Computed values

- α-cristobalite SiO2(101) surface with 4.9 single silanol groups per nm², band of the In-O stretch of O bonded to Hf and In (one mode per cell) at the reacting site after the step Hf-O-H* + InMe3 → Hf-O-InMe2* + CH4 (earlier: HfCl4 binds at O-H and loses Cl as HCl, then H2O replaces the grafted group's Cl with OH, releasing HCl (three times)), 1.6 nm² cell: r2SCAN+rVV10 (remark: the product may have lower forms; less sure, as it couples to atoms that were held) share of the named motion in the band 66 %
- aminated monoclinic HfO2(001) with 3.8 bridging NH2 and 3.8 bridging OH per square nanometre, band of the rock of NH2 bonded to two Hf (one mode per cell) at the reacting site after the step N-H* + MoO2Cl2 → N-MoO2Cl* + HCl, 1.1 nm² cell: r2SCAN+rVV10 (remark: the product may have lower forms) share of the named motion in the band 64 %
- otherwise H-terminated Si(001)-2×1, band of the Si-Si stretch of SiH3 bonded to Si (mixed with the motion of the slab's own bonds; one mode per cell) at the reacting site after the step Si2H6(g) → SiH3* + SiH3* (at the two atoms of one dimer (bare Si and bare C)), 2.4 nm² cell: r2SCAN+rVV10 (remark: the product may have lower forms; less sure, as it couples to atoms that were held) share of the named motion in the band 68 %
- bare Mo(110), band of the umbrella of CH3 bonded to C (mixed with the antisymmetric deformation of CH3 bonded to C; the lower in wavenumber of 2 such; one mode per cell) at the reacting site before the step Et* + H* → C2H6 (earlier: C2H6 dissociates at a bond to H), 1.1 nm² cell: r2SCAN+rVV10 share of the named motion in the band 55 %